Calculated properties

monoclinic BeCdGeS2O2 (No. 5) by r²SCAN+D3(BJ) => CBM effective mass 0.27 m_e